Sn2AlTaO6 [P4/mmm] | PBE | ΔE_f -2.1 eV/atom
Zr2AuCuSi4 [P-4m2] | r2SCAN (remark: doubtful: it includes the strain energy of another functional's geometry) | ΔE_f -0.5 eV/atom
La2Ni8InGa [P-6m2] | PBEsol | ΔE_f -0.3 eV/atom
HfTiSi4 [F222] | PBEsol | ΔE_f -0.6 eV/atom
MgZnO2 [R3m] | LDA | ΔE_f -2.3 eV/atom
CoI2 [P4/mmm] | MACE-MPA-0 (machine-learned potential) (remark: not the ground state; doubtful: it includes the strain energy of another functional's geometry) | ΔE_f 0.2 eV/atom [experimental value: CoI2 (P-3m1): formation enthalpy -88.7 kJ/mol (298 K)]
HfTi2Mo3N6 [P3m1] | SevenNet-l3i5 (machine-learned potential) (remark: doubtful: it relaxed to a cell whose proportions differ from the given one's by over 8%) | ΔE_f -1.0 eV/atom
In2AlP2Sb [P3m1] | r2SCAN | ΔE_f -0.3 eV/atom